Compound & System & Functional & Remark & Result \\
\hline
β-Si$_3$N$_4$(0001) with 6.0 NH$_2$ and 6.0 NH per nm², after adsorbing 1.3 HCl per nm² & reaction HCl(g) → HCl(surface, split or whole), periodic surface cell, 1.50 nm² in area & rev-vdW-DF2//r2SCAN+rVV10 & not checked against measurements & average reaction energy from zero to this coverage -1.06 eV; avg. reaction energy, initial coverage 0.7 nm⁻², final coverage as stated -1.16 eV \\
clean Al(100) surface after uptake of 18.9 F atoms/nm² & reaction 1/2 F2(g) → F(surface), periodic surface cell, 1.27 nm² in area & r2SCAN+rVV10 & this method missed its lab check; a rebuilt layer, which a real surface needn't reach & average reaction energy from zero to this coverage -4.91 eV; avg. reaction energy, initial coverage 12.6 nm⁻², final coverage as stated -4.96 eV \\
initially bare Cu(110), after adsorbing 16.7 Br per nm² & reaction Br(g) → Br(surface), 0.72 nm² cell & RPBE//r2SCAN+rVV10 & r2SCAN+rVV10 missed its lab check; a rebuilt layer, which a real surface needn't reach & average reaction energy from zero to this coverage -1.98 eV \\
clean Ni(110) surface after uptake of 2.9 H atoms/nm² & reaction H(g) → H(surface), periodic surface cell, 0.68 nm² in area & RPBE//r2SCAN+rVV10 & r2SCAN+rVV10 missed its lab check; its electronic state is in doubt & average reaction energy from zero to this coverage -2.49 eV \\